reaction HF + Si(OH)₃(SbH₂) → SiF(OH)₃ + SbH₃ in aqueous solution, in pure water, 1 M undissociated molecules, continuum solvation only
functional: ωB97M-V/SMD//B3LYP-D4
remark: checked against only a few measurements; the continuum hydrates HF too weakly
Gibbs energy of reaction at 25 °C: -131.2 kJ/mol
electronic energy of reaction: -120.9 kJ/mol

bare Ir(111), band of the C-H stretch of CH3 bonded to O (the highest in wavenumber of 3 such; one mode per cell) at the reacting site before the step OMe* + H* → MeOH (earlier: MeOH dissociates at a bond to H), 1.0 nm² cell
functional: PBEsol
mean length of the stretching bonds: 1.110 Å